Formula  Symmetry  Case  Method  Result
h-BN-type MgO  -  under biaxial strain of -2.4% in the (11-20) plane, other dimensions fixed  PBE  mean NN distance 2.006 angstrom; minimum distance from Mg to its nearest neighbors 2.006 angstrom; largest Mg–ligand distance in the first coordination shell 2.064 angstrom
Al4P3As  Amm2  -1.2% axial strain in the [010] direction  GFN1-xTB (tight binding)  E_strain 0.948 meV atom⁻¹; uniaxial stress (+ tensile, − compressive) -1.193 GPa
ReSSe  P3m1  -  PBE+D3(BJ)  electronic DOS in a window of about ±0.4 eV centered on the Fermi energy 0.720 states/eV per atom
barium strontium titanium oxide Ba2SrTi3O9  Cmmm  +2.4% axial strain in the [100] direction  rigid-ion Morse (force field)  atomic volume 12.7 A^3/atom